FeSi-type RuSi (P213), neutral Ru vacancy, 32-atom cell
functional: LDA
mean outward NN displacement Δr around the defect: -0.066 Å
maximum host-atom displacement: 0.163 Å

RuTaN (P4/nmm, no. 129), neutral vacant Ta site, 24-atom cell
functional: PBE
mean outward NN displacement Δr around the defect: 0.073 Å
maximum host-atom displacement: 0.244 Å

PdK2Cl4 (P4/mmm, no. 123), neutral vacant Cl site, 28-atom cell
functional: r2SCAN
mean outward NN displacement Δr around the defect: 0.105 Å
maximum host-atom displacement: 0.233 Å

Zn2MnMg3O6 (P3m1, no. 156), neutral vacant O site (site 4 of 6), 36-atom cell
functional: PBEsol
remark: not the ground state
mean outward NN displacement Δr around the defect: -0.222 Å
maximum host-atom displacement: 0.361 Å

Ge5SiN8 (Pm), neutral N vacancy (site 3 of 8), 28-atom cell
functional: PBEsol
mean outward NN displacement Δr around the defect: -0.094 Å
maximum host-atom displacement: 0.108 Å

AlGaAs2 (Cm, no. 8), neutral As-on-Ga antisite (site 3 of 3), 36-atom cell
functional: r2SCAN
mean outward NN displacement Δr around the defect: 0.135 Å
maximum host-atom displacement: 0.144 Å

HfZrO4 (Pban), neutral Zr vacancy, 24-atom cell
functional: PBE
mean outward NN displacement Δr around the defect: 0.108 Å
maximum host-atom displacement: 0.196 Å

In4P3As (R-3m, no. 166), neutral P-on-In antisite (next to 6 P), 32-atom cell
functional: PBEsol
mean outward NN displacement Δr around the defect: -0.117 Å
maximum host-atom displacement: 0.358 Å

Nb5C2N3 (P-6m2, no. 187), neutral vacant Nb site (next to 6 C), 40-atom cell
functional: PBEsol
mean outward NN displacement Δr around the defect: 0.120 Å
maximum host-atom displacement: 0.138 Å

Ga3InTeSe3 (P3m1, no. 156), neutral vacant Se site (site 2 of 3), under -2.4% of biaxial strain in the (0001) plane (on the ordered crystal's own axes), 32-atom cell
functional: PBE+D3(BJ)
mean outward NN displacement Δr around the defect: -0.282 Å
maximum host-atom displacement: 0.293 Å

GeSi5N8 (Pm), neutral Si vacancy (site 5 of 5), 28-atom cell
functional: PBEsol
mean outward NN displacement Δr around the defect: 0.154 Å
maximum host-atom displacement: 0.185 Å

ZnCdMg6O8 (P4/mmm, no. 123), neutral vacant Mg site (site 1 of 3), 32-atom cell
functional: PBEsol
mean outward NN displacement Δr around the defect: 0.142 Å
maximum host-atom displacement: 0.216 Å

GeSi4 (R3m), neutral Ge vacancy (site 2 of 2), 30-atom cell
functional: PBEsol
mean outward NN displacement Δr around the defect: -0.390 Å
maximum host-atom displacement: 0.662 Å

ZnGe2SiTe2 (R3m, no. 160), neutral Te-on-Zn antisite, 24-atom cell
functional: PBE+D3(BJ)
mean outward NN displacement Δr around the defect: 0.363 Å
maximum host-atom displacement: 1.572 Å

WMoO6 (P4/n), neutral Mo vacancy, 32-atom cell
functional: r2SCAN
mean outward NN displacement Δr around the defect: 0.030 Å
maximum host-atom displacement: 0.176 Å

SnSb2S2Te2 (R3m), neutral Sb-on-Te antisite (3-fold site), 28-atom cell
functional: rev-vdW-DF2
mean outward NN displacement Δr around the defect: -0.137 Å
maximum host-atom displacement: 0.158 Å

Al5GaAs6 (P3m1, no. 156), neutral vacant As site (site 1 of 6), 36-atom cell
functional: PBEsol
mean outward NN displacement Δr around the defect: -0.323 Å
maximum host-atom displacement: 0.500 Å

NbTaLi2O6 (R3, no. 146), neutral vacant Nb site, 40-atom cell
functional: PBEsol
mean outward NN displacement Δr around the defect: 0.277 Å
maximum host-atom displacement: 0.666 Å

Hf4Ni4Si3Ge (P-43m), neutral Ni-on-Hf antisite (site 1 of 2), 24-atom cell
functional: PBE
mean outward NN displacement Δr around the defect: -0.081 Å
maximum host-atom displacement: 0.081 Å

Al2In3As2Sb3 (Cm, no. 8), neutral Sb-on-In antisite (next to 1 As and 3 Sb), 30-atom cell
functional: PBE
mean outward NN displacement Δr around the defect: 0.128 Å
maximum host-atom displacement: 0.309 Å

AlGa5N5P (R3, no. 146), neutral vacant N site (site 3 of 3), 24-atom cell
functional: PBEsol
mean outward NN displacement Δr around the defect: -0.038 Å
maximum host-atom displacement: 0.181 Å

GeBi4Te7 (P-3m1, no. 164), neutral vacant Bi site (site 2 of 2), 36-atom cell
functional: rev-vdW-DF2
mean outward NN displacement Δr around the defect: -0.107 Å
maximum host-atom displacement: 0.167 Å

zinc-blende SiGe (F-43m), neutral Si vacancy, 54-atom cell
functional: PBE
mean outward NN displacement Δr around the defect: -0.161 Å
maximum host-atom displacement: 0.161 Å

Ta2Be (I4/mcm, no. 140), neutral vacant Be site, 24-atom cell
functional: PBEsol
mean outward NN displacement Δr around the defect: 0.015 Å
maximum host-atom displacement: 0.143 Å